compound & system & functional & remark & Ru-N bond length in the transition state (breaking bond) [angstrom] & magnitude of the TS imaginary frequency with the slab atoms held fixed [cm⁻¹] & zero-point energy correction to the forward activation energy [eV] \\
\hline
the reaction Ru(Me-amd)2(CO)2* → Ru(Me-amd)(CO)2* + Me-amd* on Al-terminated RuAl(100) precovered with 14.9 Al per nm² & 1.61 nm² cell, Me-amd: N,N'-dimethylacetamidinate & rev-vdW-DF2 & the surface itself rearranges; the layer is metastable; DFT didn't follow the whole path & 2.19 & 124 & -0.10 \\